Calculated properties

SrAl2Si2 (P-3m1), substitutional cadmium impurity at the aluminum site, 1 of 12 replaced / PET-OMat-S (machine-learned potential) / ΔE_sub: 0.61 eV
AuGaTe2 (R3m), (11-20) surface, 8.9 Å film / PBE / electron affinity: 4.29 eV
MgHfB4 (Pmmm), neutral boron vacancy (site 1 of 2), 24-atom cell, chemical potentials of the pure elements / PET-OMAD-S (machine-learned potential) / ΔE_f: 2.74 eV
GeSi5 (P-1), substitutional antimony impurity at the germanium site, 1 of 4 replaced / SCAN (remark: doubtful: it includes the strain energy of another functional's geometry) / ΔE_sub: 1.05 eV